Simulation summary

According to r2SCAN, B4TeO8 (#15) has a strongest infrared line of 886 cm-1, a strongest infrared line's intensity of 2816 km/mol, a total infrared intensity of 14975 km/mol and a highest polar longitudinal frequency of 1342 cm-1. According to PBEsol+U, Sr7CaRh2O12 (#155) has a strongest infrared line of 449 cm-1, a strongest infrared line's intensity of 3085 km/mol, a total infrared intensity of 15140 km/mol and a highest polar longitudinal frequency of 565 cm-1. According to r²SCAN and PBEsol+U, K3Cr11S18 (C2/m) has a strongest infrared line of 305 cm-1, a strongest infrared line's intensity of 915 km/mol, a total infrared intensity of 9906 km/mol and a highest polar longitudinal frequency of 398 cm-1. According to r²SCAN+rVV10 and r²SCAN, Ba2Ca2Sb2O (#139) has a strongest infrared line of 260 cm-1, a strongest infrared line's intensity of 1355 km/mol, a total infrared intensity of 3330 km/mol and a highest polar longitudinal frequency of 333 cm-1. According to r²SCAN+rVV10 and r²SCAN, Ga4SnSb2Se (I-42m) has a strongest infrared line of 190 cm-1, a strongest infrared line's intensity of 245 km/mol, a total infrared intensity of 1208 km/mol and a highest polar longitudinal frequency of 240 cm-1. At the r²SCAN+rVV10 and r²SCAN level, YbI2 (#164) shows a strongest infrared line of 98 cm-1, a strongest infrared line's intensity of 115 km/mol, a total infrared intensity of 135 km/mol and a highest polar longitudinal frequency of 134 cm-1. According to r2SCAN, ilmenite-type LiAsO3 has a strongest infrared line of 376 cm-1, a strongest infrared line's intensity of 1246 km/mol, a total infrared intensity of 3208 km/mol and a highest polar longitudinal frequency of 779 cm-1. According to r2SCAN, Pt2Sc2O7 (Fd-3m) has a strongest infrared line of 370 cm-1, a strongest infrared line's intensity of 3025 km/mol, a total infrared intensity of 7672 km/mol and a highest polar longitudinal frequency of 727 cm-1. At the r2SCAN level, Sr3Mg2Cu2P4 (#164) shows a strongest infrared line of 336 cm-1, a strongest infrared line's intensity of 1446 km/mol, a total infrared intensity of 4519 km/mol and a highest polar longitudinal frequency of 370 cm-1. At the PBEsol+U level, LaRhSbO6 (#149) shows a strongest infrared line of 482 cm-1, a strongest infrared line's intensity of 2392 km/mol, a total infrared intensity of 7114 km/mol and a highest polar longitudinal frequency of 668 cm-1. According to r²SCAN and HSE06, NaLa2RuO6 (#14) has a strongest infrared line of 376 cm-1, a strongest infrared line's intensity of 1240 km/mol, a total infrared intensity of 9674 km/mol and a highest polar longitudinal frequency of 682 cm-1. At the r²SCAN and HSE06 level, SrCaCuF6 (#163) shows a strongest infrared line of 339 cm-1, a strongest infrared line's intensity of 1216 km/mol, a total infrared intensity of 2068 km/mol and a highest polar longitudinal frequency of 483 cm-1. At the r²SCAN+rVV10 and r²SCAN level, KSbP2Se6 (#4) shows a strongest infrared line of 517 cm-1, a strongest infrared line's intensity of 407 km/mol, a total infrared intensity of 2125 km/mol and a highest polar longitudinal frequency of 529 cm-1. At the r2SCAN level, K3Na2LiTeO6 (Cc) shows a strongest infrared line of 387 cm-1, a strongest infrared line's intensity of 748 km/mol, a total infrared intensity of 5215 km/mol and a highest polar longitudinal frequency of 673 cm-1. At the r²SCAN+rVV10 and r²SCAN level, Hf2TiS6 (#12) shows a strongest infrared line of 137 cm-1, a strongest infrared line's intensity of 2405 km/mol, a total infrared intensity of 7957 km/mol and a highest polar longitudinal frequency of 363 cm-1. According to r²SCAN+rVV10 and r²SCAN, SbS2 (#12) has a strongest infrared line of 45 cm-1, a strongest infrared line's intensity of 941 km/mol, a total infrared intensity of 1718 km/mol and a highest polar longitudinal frequency of 343 cm-1. At the r2SCAN level, Ba3Sc2MoO9 (P-3m1) shows a strongest infrared line of 218 cm-1, a strongest infrared line's intensity of 4072 km/mol, a total infrared intensity of 20510 km/mol and a highest polar longitudinal frequency of 775 cm-1. At the r2SCAN level, Ga2Si2O7 (#12) shows a strongest infrared line of 887 cm-1, a strongest infrared line's intensity of 1902 km/mol, a total infrared intensity of 8879 km/mol and a highest polar longitudinal frequency of 1302 cm-1. According to r²SCAN+rVV10 and r²SCAN, Ba2Cu2ThSe5 (C2/m) has a strongest infrared line of 135 cm-1, a strongest infrared line's intensity of 525 km/mol, a total infrared intensity of 1718 km/mol and a highest polar longitudinal frequency of 219 cm-1. According to r2SCAN, ZrF4 (#14) has a strongest infrared line of 465 cm-1, a strongest infrared line's intensity of 403 km/mol, a total infrared intensity of 2396 km/mol and a highest polar longitudinal frequency of 665 cm-1. According to r²SCAN+rVV10 and r²SCAN, pharmacolite (CaHAsO4·2H2O) has a strongest infrared line of 3002 cm-1, a strongest infrared line's intensity of 1411 km/mol, a total infrared intensity of 12094 km/mol and a highest polar longitudinal frequency of 3604 cm-1. At the r²SCAN+rVV10 and r²SCAN level, Y3AlSe6 (#36) shows a strongest infrared line of 379 cm-1, a strongest infrared line's intensity of 396 km/mol, a total infrared intensity of 3260 km/mol and a highest polar longitudinal frequency of 397 cm-1. At the r2SCAN level, zircon-type YAsO4 (I41/amd) shows a strongest infrared line of 790 cm-1, a strongest infrared line's intensity of 1641 km/mol, a total infrared intensity of 4112 km/mol and a highest polar longitudinal frequency of 936 cm-1. According to r2SCAN, Na4P2S6 (#12) has a strongest infrared line of 571 cm-1, a strongest infrared line's intensity of 962 km/mol, a total infrared intensity of 3068 km/mol and a highest polar longitudinal frequency of 611 cm-1.